DFT results

Formula	Symmetry	Case	Functional	Result	expt.
La₆Sc₄Al₅BO₂₄	I4̄c2	-	r2SCAN+U, at the ground state's structure	estimated energy of the trivalent cerium 5d state below the bottom of the conduction band 0.38 eV	-
Zr₉S₂	I4₁/amd	interstitial He atom (Heᵢ)	r2SCAN	He–host binding energy for a single guest atom -1.86 eV; lattice volume expansion due to a single helium interstitial 4.3 Å³; change in the cell's net magnetic moment due to a single helium interstitial 0.00 Bohr magnetons	-
Hg₅(SO₄)S₄	P1	-	r2SCAN+rVV10	shear elastic modulus 9 GPa; Young modulus 26 GPa	-
NbAs	I4₁md	-	r2SCAN	heat of formation -0.80 eV atom⁻¹	-
mullite-type Bi₂Ga₄O₉	-	-	r2SCAN+rVV10	net magnetic moment μ 0.00 μB per atom	-
β-Ba₂TiO₄	-	-	r2SCAN+U	density ρ 5.14 g cm⁻³; formation energy with respect to competing phases -14 meV per atom	density 5.3 g/cm³ (pycnometric)
AgMg₂ScTe₄	I4̄2m	-	r2SCAN	cell volume per atom 34.0 Å3/atom	-
Zn₂InAsTe₂	Pmn2₁	-	r2SCAN+rVV10	shear elastic modulus 26 GPa; Young modulus 67 GPa	-